DFT results

Calculations on Rb2MgCdAs2 in No. 115 with PET-MAD-S 1.6 (machine-learned potential) (remark: without LO-TO splitting) yield a highest zone-center phonon frequency of 250 cm⁻¹.